Simulation summary

As measured, Cd0.4Zn0.6Te (alloy, zincblende, F-43m) has an optical gap of 1.7 eV (film, direct, thermally evaporated, annealed at 400 C in Ar, UV-VIS-NIR spectroscopy).
Task: estimate the TASK result for ordered Cd0.4Zn0.6Te [No. 160].
Answer: calculated direct band gap 2.061 eV

Task: estimate the MACE-MPA-0 (machine-learned potential) result for LaNbSe4 [No. 88].
Answer: ΔHf -1.08 eV/atom